## V4Cr3Fe in C2, no. 5
PBEsol results
bulk modulus: 246 GPa

## TaTiFe4 in F-43m, no. 216
PBEsol results
elastic constant C44: 112.0 GPa
largest spin moment on one atom: 1.288 μB
Poisson's ratio (Hill average): 0.214
longitudinal speed of sound in a polycrystal: 5.114 km/s
transverse speed of sound in a polycrystal: 3.084 km/s
elastic Debye temperature: 440.0 K